{"compound": "MnP-type NiSi with Cu substituted on Ni sites at the (111) twin boundary", "system": "solute swapped for a Ni atom 1.6 Å from the plane of the boundary, one per 1.14 nm² of boundary area", "method": "r2SCAN", "remark": "not checked against measurements", "segregation energy from substitutional solution in the NiSi bulk (negative when the solute is bound) [eV]": -0.54}